crystal & system & method & remark & unit-cell edge length a [Å] & unit-cell edge length b [Å] & lattice parameter c [Å] & V/Z [Å3] & largest departure of a unit-cell angle from 90° [degrees] \\
\hline
rutile TiO2 with 2 Dy for Ti and 1 O vacancy in 12 formula units & lowest arrangement found, stress-free, space group P1, the ideal rutile cell's axes a ≤ b & LDA & not checked against measurements; the rutile cell is partly reconstructed; the rutile cell can't hold a distortion that may lower it & 4.589 & 4.607 & 3.059 & 32.26 & 3.9 \\